Calculated properties

r²SCAN+rVV10 gives CdPdCl6 [C2] a calculated band gap of 1.35 eV. HSE06 gives Sb6Te7Se2 [P-3m1] a calculated band gap of 0.00 eV. r2SCAN predicts that Mo2N [I4_1/amd] has a calculated band gap of 0.00 eV. Measurements on Mo2N (phase not stated) find a band gap of 0 eV (a metal, no gap). r2SCAN predicts that CsCuO2 [Cmcm] has a calculated band gap of 1.35 eV. r²SCAN+D4 gives Sb2Te3 [C2/m] a calculated band gap of 0.41 eV. Experimentally, Sb2Te3 (phase not stated) has a band gap of 0.3 eV (thermal gap, slowly crystallized samples; zero gap also reported). r2SCAN predicts that MgFeGa2 [Pnma] has a calculated band gap of 0.00 eV. PBEsol predicts that Co5Ru13H2 [P3m1] has a calculated band gap of 0.00 eV. r2SCAN gives La4O7Rb2 [R3m] a calculated band gap of 3.35 eV. DD-r²SCANH with spin-orbit coupling gives elpasolite AlF6NaRb2 a calculated band gap of 13.48 eV. r2SCAN predicts that Au2LaPd5 [P4/mmm] has a calculated band gap of 0.00 eV. r2SCAN gives O5RbSbY2 [Fmmm] a calculated band gap of 2.83 eV. HSE06 gives Ra2SrMoO6 [P63mc] a calculated band gap of 3.83 eV. HSE06 predicts that BaHgO2 [R-3m] has a calculated band gap of 4.03 eV. r2SCAN predicts that WNiBe [Pnma] has a calculated band gap of 0.00 eV. r²SCAN+D4 gives AgLuOSe [P4bm] a calculated band gap of 1.74 eV. r2SCAN predicts that HfIr8Sc [Amm2] (spin-unpolarized) has a calculated band gap of 0.00 eV.